Simulation summary

Q: What does PBEsol give for LuTaN2O (P21/c)?
A: The mean distance between the lutetium site and the 7 closest atoms is 2.405 Å.